Simulation summary

compound  space group  case  method  remark  smallest-magnitude principal value of the ¹⁷O hyperfine tensor [MHz]  ¹⁷O HFC principal value Aii (second largest in magnitude) [MHz]  ¹⁷O HFC principal value Aii (greatest in magnitude) [MHz]  core contribution to the ¹⁷O Fermi contact term [MHz]
monoclinic hafnium oxide  P21/c, monoclinic  native hafnium interstitial, charge +3, spin 1/2, about C1 symmetry, nucleus: O with 3 Hf at 2.00 to 2.08 Å, 3.98 Å from the atom with the most spin  HSE06  -  1.48  1.89  -6.50  1.67
alpha-quartz silica  -  complex formed by boron on the silicon site and germanium on the silicon site, charge +1, spin 1, about C1 symmetry, nucleus: O with 1 B at 1.41 Å and 1 Si at 1.66 Å, 2.2 Å from the atom with the most spin  HSE06  HSE06, which gave the structure, may spread the hole too far  1.24  -3.02  -79.5  23.5
alpha-Al2O3  R-3c  C on Al's site, charge +2, spin 1/2, about C1 symmetry, nucleus: O with 3 Al at 1.86 to 2.02 Å, with the most spin  HSE06  -  67.4  67.6  -290  99.9